| Compound | Space group | System | Theory | Result |
|---|---|---|---|---|
| InSn2AgTe4 | P2/m, no. 10 | +3% biaxial strain in the (100) plane, other dimensions held | r2SCAN | ⟨d_NN⟩ 3.120 Å; shortest In–X distance (X in the first shell) 3.108 Å; longest In–X distance (X = first-shell neighbor) 3.139 Å |
| ReKF6 | Fm-3m, no. 225 | +3% uniaxial strain along [110], other dimensions held | PBEsol | ⟨d_NN⟩ 1.982 Å; shortest F–X distance (X in the first shell) 1.892 Å; longest F–X distance (X = first-shell neighbor) 1.892 Å |